Q: What does r²SCAN give for Ba1 La1 Pd2 [#11]?
A: The electrons per atom (filled shells, Ba 5p) is 6.0, the band centre from the Fermi level (filled shells, Ba 5p) is -14.05 eV, the electrons per atom (filled shells, La 5d) is 2.1, the band centre from the Fermi level (filled shells, La 5d) is -2.37 eV, the electrons per atom (filled shells, La 4f) is 0.2 and the band centre from the Fermi level (filled shells, La 4f) is -2.50 eV.

Q: What does r²SCAN+rVV10 give for C$_{12}$H$_{20}$Cl$_2$N$_2$OPt [#2]?
A: The electron density of states mass is 6.6 m_e, the effective density of conduction states at 300 K is 4.2e+20 per cm³, the distance to the next conduction band is 0.03 eV, the hole mass is 36 m_e, the hole density of states mass is 16 m_e and the effective density of valence states at 300 K is 1.6e+21 per cm³.

Q: What does r²SCAN give for Ag1 O13 Sb5 [#63]?
A: The distance to the next valence band is 0.00 eV.

Q: What does r²SCAN give for SrPt2SnSb [P21/m]?
A: The nearest neighbours (Pt–Sb) is 2.65 Å, the nearest neighbours (Pt–Sn) is 2.69 Å and the nearest neighbours (Sr–Pt) is 3.23 Å.

Q: What does r²SCAN give for Al1 Bi1 Ir1 O6 [#163]?
A: The log moment slope with log volume is 1.10 and the hydrostatic bulk modulus is 132 GPa.

Q: What does r²SCAN give for ZrFe2CP [Cmcm]?
A: The log moment slope with log volume is 2.82 and the hydrostatic bulk modulus is 166 GPa.

Q: What does r²SCAN give for Ge2 Hf2 Sc1 [#127]?
A: The magnetic moment is 0.15 μB/atom.

Task: estimate the r²SCAN result for Cu1 La3 Ni8 [#160].
Answer: interband ε2 (0.5 eV) 61, interband ε2 (0.75 eV) 51, interband ε2 (1 eV) 50, interband ε2 (1.25 eV) 45, interband ε2 (1.5 eV) 34 and interband ε2 (2 eV) 23

Q: What does r²SCAN give for O8 Ta1 Ti2 Y1 [#12]?
A: The hole mass (along b) is 1.9 m_e, the hole mass (at 20° from [101]) is 2.3 m_e and the hole mass (at 22° from c) is 2.4 m_e.

Task: estimate the r²SCAN result for Ag1 As1 O3 [#148].
Answer: energy above hull 0.0 meV/atom, cohesive energy 3.84 eV/atom and density 6.43 g/cm³

Q: What does r²SCAN give for Ag2 Ba2 Mg15 [#166]?
A: The volume is 25.6 Å³/atom.

Q: What does r²SCAN give for P4 Pd1 [#14]?
A: The formation energy is -0.25 eV/atom.

Q: What does r²SCAN give for TaRu3 [Imm2] (remark: metallic, and in good metals electrons carry most of the heat)?
A: The bulk over shear modulus is 2.10, the longitudinal sound speed is 5.92 km/s, the transverse sound speed is 3.19 km/s, the mean sound speed is 3.56 km/s, the Debye temperature is 435 K and the minimum lattice thermal conductivity is 1.2 W/(m K).

Task: estimate the r²SCAN result for Mg1 Nb1 Ni6 [#123].
Answer: calculated band gap 0.00 eV

Task: estimate the r²SCAN result for KMgBO3 [P213].
Answer: elastic constant (C11) 91.8 GPa, elastic constant (C12) 47.2 GPa and elastic constant (C44) 28.9 GPa

Q: What does r²SCAN shifted to the HSE06 gap give for Rb4P2O7 [P63/mmc]?
A: The refractive index at long wavelengths is 1.53, the electronic permittivity is 2.33, the refractive index at 589 nm is 1.54, the birefringence at long wavelengths is 0.002, the birefringence at 589 nm is 0.002 and the Abbe number is 73.

Task: estimate the r²SCAN result for Cu1 Pt1 Rh1 [#156].
Answer: states at Fermi level with spin-orbit coupling 0.94 per eV per atom and cohesive energy with spin-orbit coupling 4.81 eV/atom

Task: estimate the r²SCAN+rVV10 result for C$_{11}$H$_7$O$_3$Re [#2].
Answer: nearest neighbours (H–C) 1.08 Å, nearest neighbours (C–O) 1.16 Å, nearest neighbours (C–C) 1.35 Å and nearest neighbours (Re–C) 1.90 Å

Task: estimate the r²SCAN result for Cu4 La1 Mg8 [#139].
Answer: mean Bader charge (La) 0.97 e, mean Bader charge (Mg) 1.21 e and mean Bader charge (Cu) -2.52 e

Q: What does r²SCAN give for Au5 Rb1 [#191]?
A: The states at the Fermi level is 0.22 per eV per atom.

Task: estimate the r²SCAN result for La2MgIr2 [C2/c].
Answer: bulk modulus 83 GPa

Q: What does r²SCAN give for Co1 Cr3 P4 [#6]?
A: The volume is 13.1 Å³/atom.

Q: What does r²SCAN give for Hf5 Zr3 [#25]?
A: The reflectance (450 nm) is 58 %, the reflectance (550 nm) is 61 %, the reflectance (633 nm) is 58 % and the reflectance (650 nm) is 57 %.

Task: estimate the r²SCAN result for Ba2 F2 Mn1 S3 [#62].
Answer: mean Bader basin volume (Ba) 24.4 Å³, mean Bader basin volume (Mn) 11.2 Å³, mean Bader basin volume (S) 30.6 Å³ and mean Bader basin volume (F) 14.9 Å³

Task: estimate the r²SCAN result for Y2ScRh4Ge3 [P-4m2].
Answer: formation energy -0.98 eV/atom

Q: What does r²SCAN give for Ru2 V1 W1 [#123]?
A: The interband ε2 (3 eV) is 33 and the interband ε2 (5 eV) is 13.

Q: What does r²SCAN+rVV10 give for Sr4SnSe5 [I4]?
A: The field gradient Vzz (Sr) is -0.56 ×10²¹ V/m², the field gradient's asymmetry (Sr) is 0.78, the quadrupole coupling size (Sr) is 4.09 MHz, the highest NQR line (Sr) is 0.647 MHz, the field gradient Vzz (Sn) is -11.7 ×10²¹ V/m² and the field gradient's asymmetry (Sn) is 0.00.

Task: estimate the r²SCAN result for Np1 O1 Se1 [#129].
Answer: elastic constant (C11) 222 GPa, elastic constant (C12) 78.2 GPa, elastic constant (C13) 79.6 GPa, elastic constant (C33) 143 GPa, elastic constant (C44) 69.8 GPa and elastic constant (C66) 84.1 GPa

Q: What does r²SCAN+rVV10 give for Ag5Br5Cl2 [P-1]?
A: The magnetisation is 0.039 T and the spin polarisation at Fermi level is -1 %.

Q: What does r²SCAN give for V2FeCoIr2Al2 [P-4m2]?
A: The log moment slope with log volume is 1.44 and the hydrostatic bulk modulus is 213 GPa.

Task: estimate the r²SCAN result for Ag2 Mg3 Zn7 [#166].
Answer: elastic constant (C11) 144 GPa, elastic constant (C12) 53.4 GPa, elastic constant (C13) 43.2 GPa, elastic constant (C33) 168 GPa, elastic constant (C44) 39.4 GPa and elastic constant (C14) 2.8 GPa

Task: estimate the r²SCAN result for Br1 Ni1 Te2 [#166].
Answer: states at Fermi level with spin-orbit coupling 0.33 per eV per atom